Simulation summary

crystal  system  theory  remark  excess energy of P on a substitutional site over the most favorable P configuration there [eV]  E(P_Ir + V_Ir pair) − E(most stable P state there) [eV]  P interstitial(cy) energy relative to the P ground-state configuration there [eV]
P diffusion along the coincidence interface of Ir(111) with Si-terminated 3C-SiC(111)  matched at 4:3 surface cells, rotated by 30°, SiC strained by 1.9% and 1.9%  RPBE  the same calculation in r2SCAN missed its lab check; an idealized interface  0.00  0.85  1.53